DFT results

Bi$_{2}$ScYO$_{6}$ (#146) was studied in MACE-MPA-0 (machine-learned potential), where its shear modulus (VRH average) equals 44.23 GPa, its polycrystalline Young's modulus (Hill) equals 118.9 GPa, its C11 equals 212.1 GPa, its C12 equals 127.4 GPa, its C13 equals 92.78 GPa and its C33 equals 140.2 GPa.
Cs4SnS4 (P-43m) (+1.2% biaxial strain in the (001) plane) was studied in DFT (PBEsol), where its static dielectric constant κ equals 9.5.
Within DFT (PBEsol), a nanosheet of sodium hexachloroniobate(V) (NaNbCl$_6$) (+1.5% biaxial strain in its plane) is found to have an EA of 5.33 eV.
Cu$_4$O$_3$ (I4$_1$/amd) (-3% biaxial strain in the (001) plane) was studied in DFT (PBE), where its magnetic moment per atom equals 0.14 μ_B/atom.
LiYCu$_4$ (F$\bar{4}$3m) (-1.5% uniaxial strain along [110]) was studied in DFT (PBEsol), where its average DOS within approximately ±0.2 eV of the Fermi level equals 0.600 states/eV per atom, its elastic strain energy equals 0.729 meV atom⁻¹ and its σ (uniaxial, tension positive) equals -1.309 GPa.
gamma-molybdenum monocarbide was studied in DFT (PBEsol), where its average volume per atom equals 10.2 Å3/atom.
Mo3ReS5Se3 (P3m1, no. 156) (+1.6% (0001) biaxial strain) was studied in r2SCAN+rVV10, where its average DOS within approximately ±0.4 eV of the Fermi level equals 0.186 states/eV per atom, its spin polarization near E$_F$ equals 38.31 % and its maximum spin magnetic moment on a single atom equals 0.511 μB.
Si2N2O (Cmc21) (+2% uniaxial strain along [010]) was studied in DFT (PBE), where its longest Si–neighbour distance in the first coordination sphere equals 1.750 Å and its mean transverse normal strain equals -0.356 %.
Within hybrid DFT (HSE06), 3C-SiC (F-43m) (+1.5% uniaxial strain along [110], other dimensions held) is found to have a theoretical E$_g$ of 2.24 eV. Experimentally, unstrained SiC (β, sphalerite, F-43m) has a band gap of 2.3 eV (298 K).
Within DFT (PBEsol), Ir3Co7 (P3m1) (+1% biaxial strain in the (0001) plane, other dimensions held) is found to have a magnetic moment per atom of 1.15 μ_B/atom.
κ-Co$_3$AlC (Pm$\bar{3}$m) was studied in DFT (PBE), where its theoretical E$_g$ equals 0.00 eV.
Cu3Au-type MnZn$_3$ (spins alternating (111) planes) was studied in DFT (PBEsol), where its theoretical E$_g$ equals 0.00 eV.